Calculated properties

With LAK on r²SCAN geometries, we obtain for an O atom (bonded to 1 In, 1 Ga and 1 Zn; 3.87 Å from the defect) at interstitial H (charge -1; as a hydroxyl; nearest metals Ga at 2.3 Å, Zn at 2.6 Å, Ga at 2.7 Å, Zn at 2.9 Å and Zn at 3.3 Å) in amorphous phase of In-Ga-Zn-O with 1:3:2 cation stoichiometry (remark: such values missed their lab check; a learned potential made the glass; metals trap two of the electrons, and in HSE06 such forms are almost never as stable as charge +1) a ¹⁷O C_Q of 4.91 MHz.
With r²SCAN+rVV10//rev-vdW-DF2, we obtain for the elementary step MoOI3* + * → MoOI2* + I* on Mo(321) (remark: the same calculation in rev-vdW-DF2 missed its lab check; a pose with a barely broken bond is lower; the barrier may be too low, as DFT didn't follow the whole path) an Ea from the adsorbed reactant of 0.03 eV.
With ωB97X-D3(BJ), we obtain for gaseous TeOCl (name: chlorooxotellurium) a harmonic normal-mode frequency no. 1 of 3 counted from the lowest of 203 cm-1, a harmonic normal-mode frequency no. 2 of 3 counted from the lowest of 385 cm-1 and a harmonic normal-mode frequency no. 3 of 3 counted from the lowest of 881 cm-1.
Calculations on interstitial H in amorphous In-W oxide (In:W = 14:1) (156-atom sample no. 1) with DFT-HSE06 (remark: a learned potential made the glass; not checked against measurements; the RPA puts such levels lower in energy) yield a charge transition level ε(+1/-1) below the CBM using the lowest-energy site of each charge state (-1 state restricted to the hydride) of -1.36 eV and a (+1/-1) charge transition level below the conduction band minimum, between the most stable site of each charge state of -0.97 eV.
Calculations on an O atom (bonded to 1 In, 1 Ga and 2 Zn; 2.99 Å from the defect) at interstitial H (charge +1; as a hydroxyl; nearest metals Zn at 2.5 Å, Zn at 2.5 Å, In at 2.5 Å, Ga at 2.8 Å and Ga at 2.8 Å) in amorphous phase of In-Ga-Zn-O with 4:2:3 cation stoichiometry with HSE06 on r²SCAN geometries (remark: such values missed their lab check; a learned potential made the glass) yield a ¹⁷O C_Q of 0.20 MHz.
With r²SCAN+rVV10//rev-vdW-DF2, we obtain for CH3C(O)CHC(CH2)O ligand transfer from adsorbed Rh(CH3C(O)CHC(CH2)O)(acac) to the Rh(111) surface leaving adsorbed Rh(acac) (acac: acetylacetonate) (remark: this method puts whole depositions too far uphill; the slab's lower magnetic state isn't used) an energy change of the surface reaction, each species adsorbed on its own of 1.10 eV.
With ωB97M-V//PBE0-D3(BJ) in PySCF, we obtain for the gas-phase reaction WOI3 → WOI2 + I (remark: not checked against measurements) a reaction enthalpy at 298 K of 212.1 kJ mol⁻¹.
With a collision-limit estimate on ωB97M(2)//PBE0-D3(BJ), we obtain for the gas-phase reaction SiF3(OMe) → SiF2(OMe) + F (remark: not checked against measurements) a log10 of an upper bound on the high-pressure rate constant in s⁻¹ at 200 °C of -56.9, a log10 of an upper bound on the high-pressure rate constant in s⁻¹ at 300 °C of -43.8 and a log10 of an upper bound on the high-pressure rate constant in s⁻¹ at 400 °C of -34.7.
Calculations on an interstitial H atom paired with a missing Ga atom (H_i–v_Ga) in IGZO (InGaZnO4) (P2/m) (Ga/Zn row ordering, q = -2, point group Cs) with DFT-r2SCAN yield a length of the defect's H-O bond of 0.984 Å, a H...O separation between the hydrogen of the defect and the closest acceptor it points towards of 2.069 Å and a net spin magnetic moment of 0 Bohr magnetons.
Calculations on the aqueous conversion of [SiF4(H2O)2] (octahedral, singlet) to [SiF4] (tetrahedral, singlet) (water gained or lost referenced to the liquid) with LC-ωPBE-D3(BJ)/SMD//B3LYP-D4 with no outer waters (remark: not checked against measurements) yield a ΔG° at 25 °C of 9.2 kJ mol⁻¹.
With rev-vdW-DF2 on r²SCAN+rVV10 geometries, we obtain for single Sb atom on freestanding 1T-PtSe2 monolayer with two Se vacancies at nearest sites on opposite faces (remark: not checked against measurements; leaving the opening costs more) a barrier to cross the sheet from its landing position of 1.63 eV.
With r²SCAN+rVV10//rev-vdW-DF2, we obtain for the elementary step CH3CH2OH* + * → CH3CH2O* + H* on Ni(111) (remark: not checked against measurements) an energy change of the surface reaction, each species adsorbed on its own of -0.87 eV.
Calculations on wurtzite GaN with 4.17% Li and 8.33% Si on the cation sublattice (σ = 0, monodomain, single SQS configuration, Ga42Si4Li2N48) with DFT-r2SCAN (remark: not checked against measurements) yield an elastic stiffness constant C11 of 352 GPa, an elastic stiffness constant C12 of 126 GPa, an elastic stiffness constant C13 of 92 GPa, an elastic stiffness constant C33 of 391 GPa and an elastic stiffness constant C44 of 98 GPa.
With r²SCAN+rVV10, we obtain for the initially bare MgO(100) surface at HF coverage of 2.8 nm⁻² (A = 1.41 nm² per surface cell) (remark: a rebuilt layer, which a real surface needn't reach; from a provisional projection) an avg. ICOHP(O–Mg) before modification (intact back bonds, lifted surface O bound to 1 added H) of -1.41 eV and a mean ICOHP of unbroken O–Mg backbonds after surface modification (lifted surface O bound to 1 added H) of -1.71 eV.
Calculations on Ge on Ga's site next to a vacancy of Ga in wurtzite GaN (P63mc) (charge -1, spin 1/2, about Cs symmetry, nucleus: N with 3 Ga at 1.92 Å, with the most spin) with DFT-HSE06 yield a nitrogen-14 hyperfine interaction tensor eigenvalue closest to zero of -1.08 MHz, a ¹⁴N A-tensor eigenvalue of intermediate magnitude of -1.08 MHz, a largest-magnitude principal value of the ¹⁴N hyperfine tensor of 115 MHz and a core polarisation term of the ¹⁴N isotropic HFCC of -39.4 MHz.
With dielectric-dependent range-separated hybrid r²SCAN, we obtain for Cl adatom on free-standing monolayer h-BN (remark: such values missed their lab check) a (+/0) CTL above the VBM of 0.85 eV, a (+1/0) charge transition level relative to the vacuum level of -6.99 eV, a (0/-) CTL above the VBM of 3.43 eV and a (0/-1) charge transition level relative to the vacuum level of -4.41 eV.